First-principles data

crystal & space group & system & theory & remark & result \\
\hline
Al2Hf3Nb & P-3m1, no. 164 & W_Hf defect (11-fold site), 1 out of 18 & HSE & - & density of states N(E) averaged over approximately EF ± 0.4 eV 0.548 states/eV per atom \\
L10 AuCu & P4/mmm & - & r²SCAN & - & density of states N(E) averaged over approximately EF ± 0.4 eV 0.287 states/eV per atom \\
Ag3S8Ti3 & R-3m, no. 166 & Xe_i^{×} defect, periodic cell with 28 atoms & TASK & doubtful: the average over energy may be far from the value at the Fermi level itself, and can even change the other way & density of states N(E) averaged over approximately EF ± 0.4 eV 0.254 states/eV per atom \\
Pt2Si3 & P63/mmc & - & HSE & - & density of states N(E) averaged over approximately EF ± 0.4 eV 0.218 states/eV per atom \\
Au4Mg6Sr & P-6m2, no. 187 & V_Mg^{×} defect (12-fold site), periodic cell with 33 atoms & r2SCAN+SOC & - & density of states N(E) averaged over approximately EF ± 0.4 eV 0.394 states/eV per atom \\
Ir7Ni & Fm-3m, no. 225 & Ru_Ir defect (next to 12 Ir), 1 out of 28 & r²SCAN & - & density of states N(E) averaged over approximately EF ± 0.4 eV 0.852 states/eV per atom; spin polarization P close to the Fermi level -10.09 %; net spin magnetisation per cell 11.24 Bohr magnetons; maximum atom-resolved spin moment 1.152 Bohr magnetons \\
As2Mn7P2 & Amm2, no. 38 & - & r²SCAN & - & density of states N(E) averaged over approximately EF ± 0.4 eV 0.509 states/eV per atom; spin polarization P close to the Fermi level -14.64 %; maximum atom-resolved spin moment 4.019 Bohr magnetons; energy relative to the composition-weighted average of Mn7P4 and Mn7As4 in their P-6m2 forms 41.96 meV/atom \\
C3OZr4 & Cmmm, no. 65 & P_O defect, 1 out of 4 & GGA-PBEsol & - & density of states N(E) averaged over approximately EF ± 0.4 eV 0.254 states/eV per atom \\